Within DFT-PBEsol, Hf2Zr2C2SeS (space group P3m1) (2 + 2 superlattice) is found to have a formation energy per atom of -1.38 eV/atom.
IrSnSe (space group P21/c) was studied in r2SCAN+SOC, where its average volume per atom equals 20.4 Å³ per atom.
Sn4Ag2ZrHf (space group P4mm) was studied in TPSS, where its calculated band gap E_g equals 0.00 eV.
Within DFT-HSE06, CuAgAl2O4 (space group R-3m) (1 + 1 superlattice) is found to have a calculated band gap E_g of 2.42 eV.
Within vdW-DF2, CoFeMn2 (space group Amm2) ((1,1) superlattice) (remark: doubtful: it includes the strain energy of another functional's geometry) is found to have a formation energy per atom of 0.13 eV/atom.
MoNbAs4 (space group P2/m) ((1,1) superlattice) was studied in DFT-PBEsol, where its formation energy per atom equals -0.44 eV/atom.
GeSiC (space group I-4m2) was studied in LAK (remark: doubtful: it includes the strain energy of another functional's geometry), where its formation energy per atom equals 0.39 eV/atom.
MnCu4ZnIn2 (space group P4/mmm) was studied in EV93, where its N(E) within ~0.4 eV of E_F equals 0.352 states/eV per atom, its spin polarization ratio near the Fermi energy equals -23.80 % and its largest single-site spin moment (m_max) equals 3.567 μB.